MgCdHg2Te4 (space group P-42m) by r2SCAN (remark: without LO-TO splitting) → highest phonon wavenumber at q = 0 (without LO–TO splitting) 244 1/cm
tetragonal Al2 Co1 La1 Li1 (space group #123) by SevenNet-l3i5 (machine-learned potential) (remark: without LO-TO splitting) → highest phonon wavenumber at q = 0 (without LO–TO splitting) 488 1/cm
hexagonal K1 Lu1 O2 (space group #194), lattice parameters set to KYO₂ values by LDA (remark: without LO-TO splitting) → highest phonon wavenumber at q = 0 (without LO–TO splitting) 486 1/cm
Hg4Se3Te (space group R3m) by PET-OMat-S (machine-learned potential) (remark: without LO-TO splitting) → highest phonon wavenumber at q = 0 (without LO–TO splitting) 159 1/cm
tetragonal Co1 Pt8 (space group #139) by r2SCAN (remark: without LO-TO splitting) → highest phonon wavenumber at q = 0 (without LO–TO splitting) 187 1/cm
orthorhombic ordered Ga₀.₂₅Al₀.₇₅As₀.₂₅Sb₀.₇₅ (space group #38), P = 2 GPa by r2SCAN (remark: without LO-TO splitting) → highest phonon wavenumber at q = 0 (without LO–TO splitting) 365 1/cm
Be2Zn3Se4Te (space group R3m) by SevenNet-0+D3(BJ) (machine-learned potential) (remark: without LO-TO splitting) → highest phonon wavenumber at q = 0 (without LO–TO splitting) 528 1/cm
monoclinic Bi2 In1 S3 Sc6 (space group #12) by PBEsol (remark: without LO-TO splitting) → highest phonon wavenumber at q = 0 (without LO–TO splitting) 364 1/cm
orthorhombic Cu1 Sr2 (space group #58), lattice parameters set to Sr₂Au values by HISS (remark: without LO-TO splitting) → highest phonon wavenumber at q = 0 (without LO–TO splitting) 127 1/cm
tetragonal Cr1 Ni1 V4 (space group #123) by PBEsol (remark: without LO-TO splitting) → highest phonon wavenumber at q = 0 (without LO–TO splitting) 312 1/cm
monoclinic F1 I1 O2 (space group #9) by PBEsol+D3(BJ) (remark: doubtful: this method may have relaxed the cell to another structure than the given one; without LO-TO splitting) → highest phonon wavenumber at q = 0 (without LO–TO splitting) 768 1/cm
monoclinic ordered Ga₀.₅Al₀.₅BSb₂ (space group #8) by PET-MAD-S 1.6 (machine-learned potential) (remark: without LO-TO splitting) → highest phonon wavenumber at q = 0 (without LO–TO splitting) 552 1/cm
monoclinic Nb2 Pd1 Se6 (space group #12) by rVV10 (remark: without LO-TO splitting) → highest phonon wavenumber at q = 0 (without LO–TO splitting) 273 1/cm
CrSbF6 (space group R-3), +3% shear strain between [1-100] and [0001] by HSE06 (remark: without LO-TO splitting) → highest phonon wavenumber at q = 0 (without LO–TO splitting) 596 1/cm
Zr2TiSiO8 (space group C222) by PBEsol (remark: without LO-TO splitting) → highest phonon wavenumber at q = 0 (without LO–TO splitting) 855 1/cm
orthorhombic Mg1 Pt5 (space group #65) by r2SCAN (remark: without LO-TO splitting) → highest phonon wavenumber at q = 0 (without LO–TO splitting) 289 1/cm
trigonal Se1 Te1 Zr1 (space group #164) by optB88-vdW (remark: without LO-TO splitting) → highest phonon wavenumber at q = 0 (without LO–TO splitting) 235 1/cm
orthorhombic ordered Ba₀.₇₅Sr₀.₂₅ (space group #65) by PET-OMat-S (machine-learned potential) (remark: without LO-TO splitting) → highest phonon wavenumber at q = 0 (without LO–TO splitting) 83 1/cm
trigonal Cu1 Ga2 Pt2 (space group #164) by r2SCAN (remark: without LO-TO splitting) → highest phonon wavenumber at q = 0 (without LO–TO splitting) 216 1/cm
trigonal Mo1 N1 Zr1 (space group #157) by PET-OMat-S (machine-learned potential) (remark: without LO-TO splitting) → highest phonon wavenumber at q = 0 (without LO–TO splitting) 554 1/cm
rhombohedral C3 N6 Sc2 (space group #167) by r2SCAN (remark: without LO-TO splitting) → highest phonon wavenumber at q = 0 (without LO–TO splitting) 2277 1/cm
monoclinic Ni1 Pt1 Se4 (space group #10) by rVV10 (remark: without LO-TO splitting) → highest phonon wavenumber at q = 0 (without LO–TO splitting) 237 1/cm
hexagonal Ga2 Pt1 Rh1 Ti2 (space group #187), +2.4% biaxial (0001) strain at constant perpendicular cell length by r2SCAN (remark: without LO-TO splitting) → highest phonon wavenumber at q = 0 (without LO–TO splitting) 289 1/cm
PdSbAs (space group Pmn21), +1.6% biaxial strain in the (001) plane, other dimensions held by PBEsol (remark: without LO-TO splitting) → highest phonon wavenumber at q = 0 (without LO–TO splitting) 217 1/cm